First-principles data

With r2SCAN on HSE06 geometries, we obtain for a pair made of Cd incorporated on the Ga sublattice and Mn incorporated on the Ga sublattice in gallium mononitride (GaN) (charge 0, spin 3/2, about Cs symmetry, nucleus: Ga with 4 N at 1.94 to 1.95 Å, 3.22 Å from the atom with the most spin, mean of 2 alike) (remark: the isotropic part lacks core polarization; in a test radical the isotropic part was over 25% off the all-electron value) an isotropic ⁶⁹Ga hyperfine coupling a of 23.0 MHz and an axial ⁶⁹Ga hyperfine coupling b (A∥ = a + 2b) of 1.79 MHz.